Computed values

Σ3 [1-10](111) symmetric tilt grain boundary in RhAl of CsCl type, doped with B on an interstitial site, one solute atom per 0.61 nm²
functional: PBEsol
remark: not checked against measurements
segregation energy for the energetically preferred site, interstitial solute in bulk RhAl as reference (negative = stable segregation): -3.45 eV